reaction MoH2Cp2* + H* → MoHCp2* + H2* on Mo(110) by RPBE//rev-vdW-DF2 (remark: only an estimate, as no saddle converged) → E_a relative to separately adsorbed reactants 1.30 eV
*CH2 + *O → *CH + *OH on Ru(10-15) by r2SCAN+rVV10//rev-vdW-DF2 (remark: the same calculation in rev-vdW-DF2 missed its lab check) → E_a relative to separately adsorbed reactants 1.49 eV